DFT results

Compound	Symmetry	Functional	Mean density of states in a window of roughly ±0.2 eV centred on EF [states/eV per atom]
Ta2GaC MAX phase	P63/mmc	SOGGA	0.368